Compound & Symmetry & Case & Theory & Remark & Strain normal to the (001) plane [%] \\
\hline
Ir5Ni3 & I-4m2 & -1.6% (001) biaxial strain & r2SCAN & - & 1.699 \\
Sn2HfF8 & C2/m & +1.5% (001) biaxial strain & rev-vdW-DF2 & - & -2.258 \\
RbAu2PSe4 & I222 & +2.25% biaxial strain in the (001) plane & HSE06 & - & -1.547 \\
MnFe3Co3Pt & P4mm & -1% biaxial strain in the (001) plane & PBEsol & not the ground state & 1.164 \\
Sr5CaCd4 & P4/mmm & -2% biaxial strain in the (001) plane & r2SCAN & - & 1.716 \\
VW4Ge3 & I4/mcm & +1.5% (001) biaxial strain & r2SCAN & - & -1.153 \\
FeIr8 & I4/mmm & +1% (001) biaxial strain & r2SCAN & - & -0.847 \\
Na2UF8 & I4/mmm & +2.4% (001) biaxial strain & HSE06 & - & -0.952 \\
WAl8 & I4/mmm & +2% (001) biaxial strain & r2SCAN & - & -2.132 \\
UAsTe & P4/nmm & +3% (001) biaxial strain & PBEsol & - & -3.737 \\
PdIn2F5 & P4/mmm & +2% biaxial strain in the (001) plane & r2SCAN & - & -0.535 \\
N-Nb2O5 & C2/m & -1% (001) biaxial strain & HSE06 & - & 0.470 \\
Ti2NbCu6Al3 & P4/mmm & -0.5% (001) biaxial strain & PBEsol & - & 0.643 \\
Pb2Cr3As2O2 & I-4m2 & -2% (001) biaxial strain & PBEsol & - & 5.025 \\
La2Pt3ZnSn4 & P-4m2 & +1.5% (001) biaxial strain & r2SCAN & - & -1.858 \\
WMn2Ge & P4/mmm & +1.5% (001) biaxial strain & r2SCAN & - & -1.066 \\